At the r2SCAN+rVV10 level, a wurtzite-structured Al0.86Sc0.14N(0001) thin film with cobalt (0001) top and bottom electrodes shorted together (8 cation planes thick, ordered alloy with zigzag chains of the rarer cation, hcp Co strained to fit the film, abrupt single-domain model, at the interface that the polarization points away from) (remark: not checked against measurements; an electrode reconstructed) shows an interfacial Sc–Co contact density (Sc in the film, Co in the electrode) of 6.6 per nm², a shortest distance from a film scandium atom to an electrode cobalt atom of 2.66 Å and an average contact length d_avg from scandium in the film to cobalt in the electrode of 2.90 Å.